DFT results

Compound & Symmetry & System & Theory & Remark & Result \\
\hline
Ge2BiSb3Te8 & Pm & - & DFT-LDA & doubtful: it includes the strain energy of another functional's geometry & energy of formation 0.03 eV/atom \\
Li4Cd2SiGeO8 & Pm & neutral Li vacancy (site 1 of 2), 32-atom cell, from the pure elements & MACE-MPA-0+D3(BJ) (machine-learned potential) & - & defect formation energy 4.69 eV \\
ordered Ta$_{0.5}$Nb$_{0.5}$N(100) slab & Imm2 & 7.4-Å-thick slab & r2SCAN meta-GGA & - & computed band gap 0.00 eV \\
La$_{2}$YNbO$_{7}$ & Ama2 & - & HSE06@PBE & - & computed band gap 4.87 eV \\
YMn6SnSi3Ge2 & P-6m2 & - & PW91 & - & density of states within about 0.4 eV of the Fermi level 0.561 states/eV per atom; spin polarisation near the Fermi level 9.27 %; largest spin moment on one atom 2.019 μB \\
ordered Ga$_{0.8}$Al$_{0.2}$P & Cm & As on the P site (site 4 of 5), 1 of 15 replaced & DFT-LDA & - & lattice constant a 6.638 Å; lattice constant b 3.833 Å; lattice constant c 15.79 Å; mean distance from the doped site to its 4 nearest neighbours 2.409 Å; change in volume per atom 0.778 % \\
NbRu$_{2}$Al & Fm$\bar{3}$m & neutral Nb antisite on the Ru site, 32-site supercell & r2SCAN meta-GGA & - & density of states within about 0.4 eV of the Fermi level 0.321 states/eV per atom \\
ordered Zr$_{0.5}$Ti$_{0.5}$N(110) slab & P4/mmm & 8.9-Å-thick slab & r2SCAN meta-GGA & doubtful: it includes the strain energy of another functional's geometry & surface energy 1.47 J/m2 \\